| formula | system | method | maximum Cl-Ti-Si angle [deg] |
|---|---|---|---|
| gaseous Ti(SiH3)Cl3⁻ | doublet, anion of: trichloro(silyl)titanium | ωB97X-D3(BJ) | 105 |